Calculated properties

6-atom Sb cluster on TiN(111) terminated by a complete O layer at the positions of the next N layer, lowest form found, unreacted with the surface by DFT-PBEsol (remark: the same calculation in r2SCAN+rVV10 missed its lab check; an idealized termination) -> energy gain per atom on clustering of isolated adatoms (positive if clustering is favourable) 1.67 eV, energy to remove one atom from the cluster as an isolated adatom 1.62 eV, per-atom atomization energy of the supported cluster, to free atoms and the bare surface 2.71 eV, fragmentation energy, N → 4 + 2 atoms, both fragments adsorbed 1.65 eV, fragmentation energy, N → 3 + 3 atoms, both fragments adsorbed 1.33 eV
α-cristobalite SiO2(101) with 4.9 single silanols per nm², reaction Al-O-H* + TiCl4 → Al-O-TiCl3* + HCl (next cycle's ligand exchange; following O-H* + AlMe3 → O-AlMe2* + CH4 and then O-AlMe2* + H2O → O-AlMe(OH)* + CH4 and then O-AlMe(OH)* + H2O → O-Al(OH)2* + CH4; the grafted Al is bonded to one O and one OH of the surface), 1.63 nm² cell by r²SCAN+rVV10 (remark: the starting surface has a lower form) -> saddle-point distance R(H···Cl) of the bond formed in the reaction 1.57 Å, saddle-point distance R(Ti···O) of the bond formed in the reaction 1.85 Å, TS bond length of the scissile O-H bond 1.19 Å, TS bond length of the scissile Ti-Cl bond 3.06 Å, lower limit for the imaginary reaction-coordinate frequency of the activated complex 417 cm-1
the reaction ScI3* → ScI2* + I* on Al/Sc-terminated Al3Sc(111) precovered with 10.3 Sc per nm², 1.16 nm² cell by harmonic transition-state theory on optB88-vdW//rev-vdW-DF2 (remark: the same calculation in rev-vdW-DF2 missed its lab check on clean surfaces' barriers; the saddle has no imaginary mode on a rigid slab; may be too fast, as any rise to the separated fragments isn't counted) -> log10 of the reaction probability per incident gas molecule at 300 °C 0.0
bare Pd(111) slab, Si atom (in Cl2Si; bonded to 2 Cl, and to 3 Pd of the surface) of reacted SiH2Cl2 (split into Cl2Si (on Pd) and 2 × H (on Pd)), coverage 0.95 per nm² by r²SCAN ΔSCF on r²SCAN+rVV10 geometries (remark: its lab check passed, but had no case like this; other products may be lower) -> EB(Si 2p3/2) (EF = 0, calibrated to one experimental line) 100.60 eV
in-plane As diffusion at the Rh(111)/TiN(111) coincidence interface (Ti-terminated TiN), matched at 16:13 surface cells, rotated by 13.9°, TiN strained by -0.4% and -0.4% by DFT-PBEsol (remark: the same calculation in r2SCAN missed its lab check; an idealized interface) -> activation enthalpy of diffusion in the [-101] direction, including any defect formation enthalpy 3.09 eV, activation enthalpy of diffusion in the [1-21] direction, including any defect formation enthalpy 3.09 eV, change in diffusion activation energy from bulk to boundary (direction of lowest activation energy) -0.04 eV, activation energy in the easiest direction minus the bulk value, plus the segregation energy -0.24 eV
diamond cubic Si, tellurium–gold complex (TeSi–AuSi), charge 0, spin 1/2, about Cs symmetry, nucleus: Si with 4 Si at 2.34 to 2.36 Å, 5.77 Å from the atom with the most spin, mean of 2 alike by DD-PBE0 on HSE06 geometries (remark: the isotropic part lacks core polarization) -> Fermi-contact hyperfine coupling a for silicon-29 -9.92 MHz, ²⁹Si dipolar hyperfine coupling T (A∥ = a_iso + 2T) -2.11 MHz
one Cs atom on free-standing monolayer 1H-MoS₂ with O substituting both S atoms of one column by RPBE on r²SCAN+rVV10 geometries (remark: the same calculation in r2SCAN+rVV10 missed its lab check) -> adsorption energy at the most stable site, relative to the isolated atom (positive = bound) 1.74 eV, transition-state energy for penetration relative to the free atom 11.18 eV, energy of the most strongly bound site measured from the adatom state on the pristine sheet -0.36 eV, saddle-point energy for permeation through the sheet, relative to an adatom on the pristine sheet 12.56 eV
Ir in Fm-3m, (111) cleavage through a layer of substitutional V on Ir sites, 3.91 V per nm² or 1 per 4 primitive cells of the plane, neutral cell, cut between atomic planes 2.22 Å apart by DFT-r2SCAN (remark: not checked against measurements) -> Griffith work of fracture after relaxation (both fracture surfaces together) 5.38 J m-2
the aqueous cleavage of the Mo-O bond of MoO2(OH)-OMoO2OH (a cluster model of MoO3) by acid hydrolysis with H3O⁺, no further explicit waters, etchant at 1 mol/L, hydrolysis by ωB97M-V/SMD//B3LYP-D4 (remark: this method missed its lab check; the change with temperature is unreliable; rough, as its top isn't a saddle; the metal has fewer neighbors than in many solids, so may react far more easily than its film; the metal may hold too few waters; with so few waters the barrier may be far off; ωB97M-V's barriers on metals are below measured ones; forms with a further bridge, which can be much lower, were left out) -> Gibbs free energy barrier at 80 °C (largest rise from the reactants or any preceding minimum) 51.4 kJ mol⁻¹, base-10 logarithm of the per-bond Eyring rate in s⁻¹ at 80 °C and an etchant concentration of 1 mol L⁻¹ 5.3, Gibbs free energy barrier at 160 °C (largest rise from the reactants or any preceding minimum) 62.4 kJ mol⁻¹, base-10 logarithm of the per-bond Eyring rate in s⁻¹ at 160 °C and an etchant concentration of 1 mol L⁻¹ 5.4
CaO in Fm-3m, in tension along [111], other stresses relaxed by DFT-r2SCAN -> d(Ca–O) of the most stretched bond at tensile strain ε = 12.5% 2.473 Å, d(Ca–O) of the most stretched bond at tensile strain ε = 15% 2.494 Å, d(Ca–O) of the most stretched bond at tensile strain ε = 17.5% 2.515 Å
polar orthorhombic (Pca21) ZrO₂ with Ce on 12.5% of the cation sites, clamped to the polar phase's (111) plane at 0% biaxial strain, in its own lowest orientation, one quasi-random Zr28Ce4O64 cell by DFT-r2SCAN (remark: not checked against measurements) -> relative energy with respect to the ferroelectric Pca2_1 film 0.0 meV per formula unit
O on C's site with added H near the interface of SiO2 on the polar faces of 4H-SiC, 4.2 Å into the 4H-SiC from interface 1, the Si face, (0001), of 4H-SiC against SiO2 by DFT-HSE06 (remark: one site in one model; shallow levels aren't counted) -> stable charge state at the VBM of 4H-SiC 3 e, lowest-formation-energy charge state at the 4H-SiC conduction band minimum -1 e
S₂W, S knock-on, 2H polytype, bonded to 3 W, 150-atom cell at 0 K, at r2SCAN+rVV10's lattice, kicked along [0.7 0.3 -1 0.48], 31° from pointing at a bonded neighbour, on a line that passes 0.8 Å from the S atom 4.4 Å ahead, one trajectory after a recoil of 56.3 eV by r²SCAN molecular dynamics -> potential energy increase ΔU with respect to the ideal lattice after 442.96 fs 28.12 eV, potential energy increase ΔU with respect to the ideal lattice after 663.37 fs 23.34 eV, potential energy increase ΔU with respect to the ideal lattice after 996.73 fs 17.82 eV
NTa in P-62m, vacancy-assisted tin migration, on Ta's site, paired with a vacancy of Ta by PBEsol on r²SCAN geometries (remark: the same calculation in r2SCAN missed its lab check; may not be converged with the cell's size) -> activation energy of diffusion at a fixed vacancy concentration 4.72 eV
wurtzite AlN in P6₃mc, tungsten on the aluminum site (WAl), charge 0, spin 3/2, about Cs symmetry, nucleus: Al with 4 N at 1.88 to 1.89 Å, 3.23 Å from the atom with the most spin by DFT-HSE06 (remark: the ground state is unsure; the isotropic part lacks core polarization) -> ²⁷Al principal hyperfine constant Aii (smallest in magnitude) 13.2 MHz, aluminum-27 A-tensor principal value ranked second by magnitude 13.4 MHz, principal ²⁷Al hyperfine coupling of largest magnitude 16.6 MHz
rs-ZnS with 33.3 cation% Ca, stress-free, one quasi-random Zn32Ca16S48 cell by DFT (LDA) (remark: the same calculation in r2SCAN+rVV10 missed its lab check) -> energy relative to the wurtzite phase 134.1 meV per formula unit
β-Si₃N₄(0001) with 6.0 NH₂/nm² and 6.0 NH/nm², band of the Si-N stretch of NH2 bonded to Si (2 modes per cell) at the reacting site after the step N-H* + Si(nPr)(OMe)3 → N-Si(nPr)(OMe)2* + MeOH, 1.5 nm² cell by r²SCAN+rVV10 (remark: such values missed their lab check in r2SCAN+rVV10; the product may have lower forms) -> lowest harmonic frequency in the band 838 cm-1, highest harmonic normal-mode frequency within the band 850 cm-1, harmonic vibrational wavenumber for light polarised along the surface normal 849 cm-1, harmonic IR band position for light polarized parallel to the surface 842 cm-1
aqueous cleavage of the Ge-H bond of GeH2(GeH3)-H (a cluster model of germanium) by HF with H3O⁺, 3 further explicit waters, etchant at 1 mol/L, its parts already together, direct path with no adduct by PBE0-D3(BJ)/SMD//B3LYP-D4 (remark: this method missed its lab check; the change with temperature is unreliable; ωB97M-V's barriers for Ge and SiGe are far above those from measured etch rates) -> log10 of the pseudo-first-order Eyring rate constant per bond in s⁻¹ at 80 °C and 1 mol/L preassociated etchant -7.7
a-Si₂N₂O terminated by NH₂ (1.7 nm⁻²), OH (3.4 nm⁻²) and NH (3.4 nm⁻²), Br atom (bonded to Hf; one of 4 alike) of intact adsorbed HfBr4, coverage 0.85 per nm² by HSE06 ΔSCF on r²SCAN+rVV10 geometries (remark: not checked against measurements; one small patch, and a learned potential made the glass; the surface is metastable, as it has a lower form) -> chemical shift ΔEb of the bromine 3d5/2 binding energy relative to bromine bonded to hafnium in HfBr₄ vapour -2.31 eV
isolated Ta_ad on Al(111) (biaxial tension, ε = 1.5%) by DFT-PBEsol (remark: not checked against measurements; the adatom is metastable, as it's lower once it enters or rearranges the surface) -> adatom migration barrier for hopping in the most favourable direction 0.249 eV, energy barrier for the exchange mechanism with a surface atom 0.116 eV
amorphous In-Zn oxide (In:Zn = 1:1), O atom (bonded to 2 In and 2 Zn; 3.95 Å from the defect) at interstitial H (charge -1; as H on metal; nearest metals Zn at 1.7 Å, In at 1.9 Å, Zn at 2.9 Å, Zn at 3.3 Å and Zn at 3.4 Å) by DFT-r2SCAN (remark: not checked against measurements; a learned potential made the glass; usually not the lowest form at this charge; includes a lasting rearrangement of the glass; without the cell's charged background, about 0.2 eV higher per unit of positive charge; with the core hole its sign may differ) -> initial-state O 1s core-level binding energy shift relative to the O average in the defect-free film 0.42 eV, O 1s binding energy shift without final-state effects, relative to the same atom in the absence of the defect 0.16 eV
gaseous BF3(thf), name: trifluoro(tetrahydrofuran)boron by binary-encounter-Bethe (BEB) theory on G0W0 levels//ωB97X-D3(BJ) (remark: this method missed its lab check) -> maximum total electron ionization cross section σ_max 16.3 Å²
amorphous In-Ga-Zn-O (In:Ga:Zn = 1:4:1), O atom (bonded to 3 Ga; 2.90 Å from the defect) at an O vacancy holding one H (charge -1; as H on metal; the missing O was bonded to 2 Ga and 1 Zn; nearest metals Zn at 1.6 Å, Ga at 1.7 Å, Ga at 1.9 Å, Ga at 3.2 Å and Ga at 3.2 Å) by DFT-r2SCAN (remark: not checked against measurements; a learned potential made the glass; metals trap two of the electrons, and in HSE06 such forms are almost never as stable as charge +1; without the cell's charged background, about 0.2 eV higher per unit of positive charge; with the core hole its sign may differ) -> initial-state O 1s core-level binding energy shift relative to the O average in the defect-free film 0.67 eV, O 1s binding energy shift without final-state effects, relative to the same atom in the absence of the defect -0.15 eV
Si–N bond-breaking reaction of Si(NHSiH₃)(NH₂)₂-NHSiH₃ (a cluster representing silicon nitride) with HF and H₃PO₄ in water, 3 further explicit waters, etchant at 1 mol/L, its parts already together, associative path by ωB97M-V/SMD//B3LYP-D4 (remark: this method missed its lab check) -> Gibbs free energy of the third intermediate (adduct) relative to the separated reactants at 25 °C -88.4 kJ mol⁻¹, Gibbs free energy of the fourth transition state (Si-N bond cleavage) relative to the separated reactants at 25 °C -68.3 kJ mol⁻¹, ΔG of the product complex vs. separated reactants (25 °C) -107.1 kJ mol⁻¹
α-Al₂O₃, zirconium–calcium complex (ZrAl–CaAl), charge +1, spin 1/2, about C1 symmetry, nucleus: O with 3 Al at 1.86 to 1.93 Å, 1 O at 2.12 Å and 1 Ca at 2.13 Å, 2.12 Å from the atom with the most spin by r²SCAN on HSE06 geometries -> ¹⁷O CQ -5.87 MHz, spin-up minus spin-down electron count in the atom's Voronoi cell 0.405 electrons
H at the Cu/TaN coincidence phase boundary, (111) plane of Cu against the N-terminated (0001) plane of WC-type TaN, most stable site, one solute atom per 0.66 nm², matched at 4:3 surface cells, rotated by 30°, TaN strained by -0.6% and -0.6% by DFT-r2SCAN (remark: an idealized interface, with no sites tried inside the TaN) -> shortest H-N distance from the solute 1.02 Å, Bader charge of the H solute 0.36 e, atomic volume of the H solute (Voronoi) 9.9 Å^3
anatase TiO2 in I41/amd, interstitial Cr, in the lowest form on its migration path by DFT-PBEsol (remark: a rival form or path lies close; the supercell may bias an open shell's anisotropy; not checked against measurements) -> lowest principal value of the elastic dipole tensor for q = +3, EF = E_VBM (positive = expansive) 10.8 eV, middle of the three eigenvalues of the elastic dipole P, charge state q = +3, Fermi level pinned at the VBM, P > 0 for expansion 16.4 eV, elastic dipole tensor, max. principal value (q = +3, EF at VBM, > 0 for expansion) 16.4 eV
Ge at the Mo/TaN coincidence phase boundary, (110) plane of Mo against the Ta-terminated (0001) plane of WC-type TaN, one solute atom per 1.05 nm², matched at 15:14 surface cells, rotated by 0.4°, TaN strained by 1.4% and -0.7% by DFT-PBEsol (remark: the same calculation in r2SCAN missed its lab check; an idealized interface, with no sites tried inside the TaN) -> ΔW_sep per solute atom (Rice-Wang), solute on the Mo fracture surface, negative for embrittlement -1.16 eV
bare monoclinic HfO2(-111), reaction SiH3* → SiH2* + H* (further dissociation; following SiH3(NiPr2) → SiH3* + NiPr2*; the grafted Si is bonded to one O of the surface), 1.31 nm² cell by r²SCAN+rVV10 -> ΔE_ZPE for the activation barrier -0.02 eV, zero-point correction to the reaction energy -0.01 eV
monoclinic Ga₂O₃, silver on the gallium site (AgGa), charge 0, spin 1, on the Ga site with 6 O at a mean 2.00 Å, about Cs symmetry, nucleus: Ag with 6 O at 2.08 to 2.18 Å, part of the defect and with the most spin by PBEsol on HSE06 geometries (remark: transition-metal guests' couplings missed their lab check; the orbital term is left out, and may be large) -> anisotropic ¹⁰⁷Ag hyperfine constant b (A∥ = a + 2b) 2.64 MHz
InAl3P4 in P-43m, Bi on In's site, an ordered alloy by DD-RSH-CAM -> emission linewidth at 300 K for hole capture by the 0 charge state 0.24 eV
amorphous In-Ga-Zn-O (In:Ga:Zn = 1:2:1), O atom (bonded to 2 In and 1 Ga; 2.84 Å from the defect) at an O vacancy (charge +2; the missing O was bonded to 1 In and 2 Ga; nearest metals Ga at 2.1 Å, Ga at 2.3 Å, In at 3.2 Å, In at 3.4 Å and Ga at 3.5 Å) by DFT-r2SCAN (remark: not checked against measurements; a learned potential made the glass; the structure isn't a minimum in HSE06; includes a lasting rearrangement of the glass; without the cell's charged background, about 0.2 eV higher per unit of positive charge; with the core hole its sign may differ) -> initial-state O 1s core-level binding energy shift relative to the O average in the defect-free film 0.04 eV, O 1s binding energy shift without final-state effects, relative to the same atom in the absence of the defect 0.27 eV